According to r2SCAN+U, the (1 1 0) surface plane of orthorhombic magnesium vanadium oxide (MgV₂O₅) (Cmcm) (on: anion) has a H adsorption energy at an anion site of -0.49 eV.

According to LDA, the (1 1 0) surface plane of orthorhombic nickel boride (Ni₃B) (Pnma) (spin polarization neglected) has a surface energy σ of 2.89 J/m².

At the r2SCAN level, PrNiGe (Pnma) shows a density of 7.77 g/cm³, an energy relative to competing phases of 55 meV atom⁻¹ and a density of states at the Fermi level of 0.90 per eV per atom.

At the r2SCAN+rVV10 level, tetragonal barium vanadium oxide (Ba₃V₂O₇) (I4/mmm) shows an average volume per atom of 13.6 A^3/atom.

At the r2SCAN level, the (211) surface of Nb2Pt (P42/mnm) shows a surface energy σ of 2.64 J/m².

At the r2SCAN level, tetragonal intermetallic Ti₄RuAg (P4/mmm) shows a modulus of rigidity (G) of 74 GPa and a Young's modulus (Y) of 189 GPa.

According to r2SCAN, a neutral O vacancy in Ca6Al7O16 (I-43d) (O-rich) has an energy of formation of 6.34 eV.

At the r2SCAN+rVV10 level, monoclinic mercury cadmium platinum telluride (Hg₇Cd₂₄PtTe₃₂) (P2) shows a maximum on-site magnetic moment of 0.65 Bohr magnetons, a μ_0M of 0.00 T and an energy of the lowest non-ferromagnetic order relative to the ferromagnetic state of -16 meV per magnetic atom.

According to r2SCAN, the (10-11) surface of Cs16OF15 (R-3m) has a surface energy σ of 0.21 J/m².

At the r2SCAN level, ScTi2Pb (Cmcm) shows an average volume per atom of 21.0 A^3/atom.

According to rev-vdW-DF2, rhombohedral Sb₈Te₃ (R3̄m) has a magnetization M of 0.00 μ_B/atom.

At the HSE06 with spin-orbit coupling level, layered LiNbO₂ shows a calculated bandgap of 2.34 eV.